Task: estimate the rev-vdW-DF2 result for the reaction TiI4* → TiI3* + I* on Al-terminated Al3Ti(110) precovered with 17.1 H per nm² (1.4 nm² cell) (remark: this method missed its lab check on clean surfaces' barriers; the search may have missed a lower arrangement of the layer).
Answer: transition-state energy relative to the gas-phase reactant -1.32 eV and transition-state destabilisation relative to the clean surface, both energies referenced to the gas (positive = less stable) 1.03 eV

Task: estimate the ωB97M-V//ωB97X-D3(BJ) result for the gas-phase dissociation BBr3(NHMe2) → BBr3 + HNMe2 (remark: not checked against measurements).
Answer: bond dissociation energy (BDE) at 0 K 1.48 eV

Q: What does HSE give for a B atom occupying a Hf lattice site (B_Hf) in monoclinic HfO2 (charge +3, B relaxed off the site, like an interstitial beside a vacancy)?
A: The 7th shortest B···O contact distance among O atoms adjacent to B or to its initial position is 3.28 Å and the stretching constant k(B–O) for the 7th nearest O among atoms neighboring B or its starting site is -0.7 eV/Å².

Q: What does r2SCAN+rVV10 give for the short-circuited TiC(111)/wz-ZnO(0001)/TiC(111) heterostructure with each electrode terminated by its C plane (8 cation planes thick, rock-salt TiC strained to fit the film, abrupt single-domain model) (remark: not checked against measurements; the electrode is strained by up to 5.7%; an electrode reconstructed; sensitive to the k-mesh; a band edge is near the Fermi level in r2SCAN+rVV10, so carriers may spill into the film)?
A: The D-field in the middle of the film is 89.5 μC/cm².

Task: estimate the HSE06-D3(BJ)//r2SCAN+rVV10 result for the reaction N-Zr(NEtMe)3* + N2H4 → N-Zr(NEtMe)2(NHNH2)* + HNEtMe (co-reactant's ligand exchange; following N-H* + Zr(NEtMe)4 → N-Zr(NEtMe)3* + HNEtMe; the grafted Zr is bonded to one NH and one NH2 of the surface) on β-Si3N4(0001) with 6.0 NH2 and 6.0 NH per nm² (1.50 nm² cell).
Answer: calculated thin-slab band gap including surface states before the reaction 3.86 eV, highest occupied orbital energy E_HOMO of the unreacted slab (vacuum level at zero) -4.83 eV, E_LUMO − E_vac of the slab before reaction -0.97 eV, calculated energy gap of the thin slab including surface states at the reaction's saddle point 3.87 eV, calculated thin-slab Eg including surface states after reaction and desorption of any gaseous byproduct 3.88 eV and top of the slab's occupied states referenced to vacuum after the step once any gaseous product has left -4.93 eV

Q: What does harmonic transition-state theory on optB88-vdW//rev-vdW-DF2 give for SiHCl3* dissociation into SiHCl2* and Cl* on Si-terminated NbSi2(10-12) with 16.9 preadsorbed Nb atoms per nm² (1.53 nm² cell) (remark: the same calculation in rev-vdW-DF2 missed its lab check on clean surfaces' barriers; the surface itself rearranges; the layer rearranges into a lower form than its reference; an adsorbed state may be short-lived; it may split as it lands; counts from the reactant's rearranged layer; the layer is metastable; the path may rise further; only an estimate, as no saddle converged; may be too fast, as any rise to the separated fragments isn't counted; a reactant or product has no intact minimum)?
A: The log10 kf(200 °C) in s⁻¹ is 10.0, the log10 kf(300 °C) in s⁻¹ is 10.3 and the log10 kf(400 °C) in s⁻¹ is 10.6.

Task: estimate the HSE06 on r2SCAN geometries result for a Ga atom (bonded to 5 O; 3.85 Å from the defect) at an O vacancy with one H 2.4 Å away (charge -1; as H on metal; the missing O was bonded to 3 Ga; the metals nearest to the vacant site are Ga at 1.5 Å, Ga at 1.7 Å, Ga at 2.1 Å, Ga at 3.1 Å and Zn at 3.4 Å) in amorphous GaZnO_x (Ga/Zn = 5/1) (remark: such values missed their lab check; a learned potential made the glass; metals trap two of the electrons; the sign means little, as η is near 1).
Answer: ⁷¹Ga quadrupole coupling constant (C_Q) -8.2 MHz

Task: estimate the binary-encounter-Bethe (BEB) theory on G0W0 levels//ωB97X-D3(BJ) result for gaseous Ga(GeH3)Cl2 (name: dichloro(germyl)gallium) (remark: not checked against measurements).
Answer: Maxwell-averaged electron ionisation rate coefficient ⟨σv⟩ at Te = 2 eV 3.1e-16 m³/s, Maxwell-averaged electron ionisation rate coefficient ⟨σv⟩ at Te = 3 eV 2.9e-15 m³/s, Maxwell-averaged electron ionisation rate coefficient ⟨σv⟩ at Te = 5 eV 2e-14 m³/s and Maxwell-averaged electron ionisation rate coefficient ⟨σv⟩ at Te = 10 eV 1.1e-13 m³/s

Task: estimate the ωB97M-V//r2SCAN+rVV10 result for the ligand transfer F* + HCl → Cl* + HF, which hands Cl to a top Al atom (originally bonded to 2 O and 2 F) on fluorinated α-Al2O3(0001), with 10.2 F per nm² (1.37 nm² cell) (remark: not checked against measurements; the starting site has a lower form).
Answer: energy of the deepest minimum found relative to the separated reactants -0.62 eV and ΔE from the most strongly bound state found to the isolated products 0.79 eV

Task: estimate the HSE06 on r2SCAN geometries result for an O atom (bonded to 1 In, 1 Ga and 2 Zn; 3.17 Å from the defect) at an O vacancy with one H 4.0 Å away (charge -1; as H on metal; the missing O was bonded to 1 In, 1 Ga and 1 Zn; the metals nearest to the vacant site are Ga at 1.4 Å, In at 1.7 Å, Zn at 2.2 Å, Zn at 3.3 Å and In at 3.5 Å) in amorphous InGaZnO4 (remark: such values missed their lab check; a learned potential made the glass; metals trap two of the electrons, and in HSE06 such forms are almost never as stable as charge +1).
Answer: oxygen-17 quadrupolar coupling C_Q 3.36 MHz

Q: What does harmonic transition-state theory on optB88-vdW//rev-vdW-DF2 give for the reaction Rh(cod)(Cp)* → Rh(cyclo[CCHCHCHCH])(cod)* + H* on Rh(211) precovered with 7.9 O per nm² (1.78 nm² cell, cod: 1,5-cyclooctadiene) (remark: the same calculation in rev-vdW-DF2 missed its lab check on clean surfaces' barriers; the surface itself rearranges; the layer rearranges into a higher form than its reference, and a lower one may exist; an adsorbate's ring lies on the surface, and has nearly left its metal; may be too fast, as any rise to the separated fragments isn't counted)?
A: The log10 kf(200 °C) in s⁻¹ is 4.1, the log10 kf(300 °C) in s⁻¹ is 5.9 and the log10 kf(400 °C) in s⁻¹ is 7.1.

Q: What does HSE give for W on Al's site in wurtzite AlN (space group P63mc) (charge -1, spin 2, about Cs symmetry) (remark: sensitive to the k-mesh)?
A: The total spin population on the Al atoms is 0.61 electrons, the total spin population on the N atoms is 0.90 electrons and the total spin population on the W atoms is 2.50 electrons.